When Rb2KNpO4 [#12] is calculated with hybrid DFT (HSE06), the theoretical minimum vertical gap between the valence and conduction bands is 3.43 eV.
We ran DFT (r2SCAN) on Ca2Pd6P [#12] and found that its mean Bader atomic volume of calcium is 12.6 Å3, its mean Bader atomic volume of palladium is 19.6 Å3 and its mean Bader atomic volume of phosphorus is 13.6 Å3.
When Li3ErY2Te6 [#12] is calculated with r2SCAN+rVV10, the ΔHf is -1.52 eV/atom.
When β-magnesium molybdate [#12] is calculated with DFT (r2SCAN), the electron effective mass me* along the b direction is 3.8 m_0, the effective mass mn* for electrons 35° away from the c axis is 3.8 m_0 and the effective electron mass at 35° to the a* axis is 9.3 m_0.